First-principles data

DFT-PBEsol run on (110)-oriented Heusler MnNi₂Sn surface (Fm3̄m), 6.3 Å film finished: magnetic moment = 1.1 μ_B/atom